First-principles data

N vacancy close to the GaN(0001)/HfO2 interface, GaN (000-1) N-face against HfO2, interface 2, 3.5 Å into GaN, site bonded to 4 Ga / HSE (remark: one site in one model; a metastable level; this method missed its lab check) / Fermi level position above the GaN VBM where the stable charge state changes between +3 and +2 0.85 eV / (+3/+2) charge transition level below the CBM of GaN 2.36 eV / (+3/+2) charge transition level above the VBM of amorphous HfO2 1.50 eV / (+3/+2) charge transition level below the CBM of amorphous HfO2 4.05 eV / Fermi level position above the GaN VBM where the stable charge state changes between +2 and +1 0.72 eV / (+2/+1) charge transition level below the CBM of GaN 2.49 eV
bare Mo(110) slab, C atom (bonded to 3 H and Al) of intact adsorbed AlMeCl2, coverage 0.89 × 10¹⁴ cm⁻² / PBEsol ΔSCF on r2SCAN+rVV10 geometries (remark: not checked against measurements; at best metastable, as a reacted form is lower; a charge-transfer final state, so the main line may lie higher) / core-level C 1s binding-energy shift (relative to C bonded to 3 H and Al in gaseous AlMeCl2, after adding the adsorbate-free surface's work function) -2.31 eV
gas-phase dissociative electron attachment e⁻ + Sc(iPr)Cl2 → Sc(iPr)Cl + Cl⁻ / ωB97M-V//ωB97X-D3(BJ) (remark: not checked against measurements) / thermochemical threshold Eth(0 K) 1.77 eV
the reaction RhF6* + H* → RhF5* + HF* on Si-terminated MnP-type RhSi(011) (axes b < a < c) precovered with 12.6 H per nm², 1.58 nm² cell / optB88-vdW//rev-vdW-DF2 (remark: the same calculation in rev-vdW-DF2 missed its lab check on clean surfaces' barriers; the layer rearranges into a higher form than its reference, and a lower one may exist; only an estimate, as no saddle converged; the clean surface's value is doubtful) / transition-state destabilisation relative to the clean surface, both energies referenced to the gas (positive = less stable) 1.76 eV
short-circuited CoSi2(001)/HfO2(001)/CoSi2(001) capacitor with a ferroelectric Pca2_1 film and Co-terminated electrodes, film thickness 8 cation planes, fluorite-structured CoSi2 strained in-plane to match the film, atomically sharp interfaces, single-domain state, P measured from cubic fluorite / PBEsol in Quantum ESPRESSO on r2SCAN+rVV10 geometries (remark: not checked against measurements; the electrode is strained by up to 5.6%) / out-of-plane electric field Ez inside the film (negative if antiparallel to P) 8.9 MV/cm
elemental silicon-I, In(Si)-Ga(Si) pair, net spin moment: 0 μB for charge 0, 1 μB for charge -1 / HISS (remark: such values missed their lab check) / structural relaxation energy of the q = 0 state from the atomic positions of the q = -1 state 0.24 eV / Huang-Rhys parameter for charge state 0, from the relaxed geometry of charge state -1 15 / effective phonon frequency ħΩ for charge state 0 in the 0/-1 configuration coordinate diagram 16 meV / structural relaxation energy of the q = -1 state from the atomic positions of the q = 0 state 0.30 eV / Huang-Rhys parameter for charge state -1, from the relaxed geometry of charge state 0 14 / effective phonon frequency ħΩ for charge state -1 in the 0/-1 configuration coordinate diagram 21 meV
3C-SiC (space group F-43m), Mo on Si's site, 3C polytype, charge 0, spin 1, about Td symmetry, nucleus: Mo with 4 C at 2.03 Å, part of the defect and with the most spin / PBEsol on HSE06 geometries (remark: transition-metal guests' couplings missed their lab check; the orbital term is left out, and may be large) / ⁹⁵Mo Fermi-contact hyperfine constant 36.2 MHz / anisotropic ⁹⁵Mo hyperfine constant b (A∥ = a + 2b) 0.00 MHz
NbN (space group Fm-3m), in uniaxial strain normal to (111), lateral lattice held / GGA-PBEsol (remark: in r2SCAN the structure is unstable, or nearly so, even before it's strained) / true stress at 1.2% tensile strain 4.98 GPa / true stress at 3% tensile strain 12.0 GPa / true stress at 6% tensile strain 22.8 GPa / true stress at 9% tensile strain 31.8 GPa / true stress at 12% tensile strain 39.2 GPa / true stress at 15% tensile strain 44.8 GPa